According to r²SCAN+rVV10, the K_i (q = 0) defect in SnCdK2S4 [No. 5] (32-atom host supercell, chemical potentials taken from the elemental phases) has an E_f of 0.05 eV.